Compound  System  Method  Remark  log10 of the probability of reaction per impinging gas molecule at 300 °C, provided the layer does not block it
the reaction CH3CH2OH* → CH3CHOH* + H* on Ru(0001) precovered with 9.8 CO per nm²  1.02 nm² cell  harmonic transition-state theory on optB88-vdW//rev-vdW-DF2  the same calculation in rev-vdW-DF2 missed its lab check on clean surfaces' barriers; the barrier may be too high, as the path starts above the reactants' lowest state; any barrier to entering the layer is left out  -7.0
HCOOH(a) → COOH(a) + H(a) on the Mo(321) surface with a preadsorbed bromine density of 6.3 atoms/nm²  1.11 nm² cell  harmonic transition-state theory on optB88-vdW//rev-vdW-DF2  the same calculation in rev-vdW-DF2 missed its lab check on clean surfaces' barriers; any barrier to entering the layer is left out  -1.1
HCOOH* → CHOH* + O* on EtCp-precovered Ir(111) (1.9 EtCp/nm²)  1.61 nm² cell  harmonic transition-state theory on rev-vdW-DF2  this method missed its lab check on clean surfaces' barriers; any barrier to entering the layer is left out  -6.6